crystal & space group & case & theory & average iridium 4f7/2 XPS binding energy (initial-state estimate) [eV] \\
\hline
Li-Ti-Ir compound LiTiIr$_2$ & P4/mmm & element: Ir & r2SCAN, initial state alone & 59.48 \\